First-principles data

silver(111) in contact with titanium dioxide (110) (rutile structure)
functional: r2SCAN+rVV10
remark: this method failed a lab check: a work of adhesion's change between two substrates
separation work: 0.69 J m-2
min(W_sep, 2γ_metal): 0.69 J m-2
equilibrium contact angle: 116 degrees

SrCa3O4 in Pm-3m, point defect Fe(Ca)
functional: r2SCAN with HSE06 band edges
emission FWHM at 300 K for hole capture in charge state 0: 0.68 eV

Ra2AmTaO6 in R-3
functional: HSE06
computed bandgap energy: 2.9 eV

Ba4Mn2S4I5 in C2
functional: r2SCAN+rVV10
magnetization: 0.024 T

RbKAuAs in Ama2, recoil-free γ-ray resonance absorption by gold-197
functional: r2SCAN+rVV10
ΔE_Q(Au): -5.46 mm/s
gold electric field gradient (V_zz): -51.4 ×10²¹ V/m²
EFG asymmetry (Au): 0.11

CsMnTc2O8 in C2/m
functional: r2SCAN
Weiss temperature: 136 K

K3NaOs2O9 in P63/mmc, recoil-free γ-ray resonance absorption by osmium-189
functional: r2SCAN
nuclear quadrupole coupling constant of osmium: -8.61 mm/s
osmium electric field gradient (V_zz): -12.1 ×10²¹ V/m²
EFG asymmetry (Os): 0.97

Co2Sn3 in R-3c
functional: r2SCAN
magnon bandwidth: 299 meV
stiffness constant D in the magnon dispersion E = Dq²: 552 meV Å²
exchange stiffness A: 4.0 pJ/m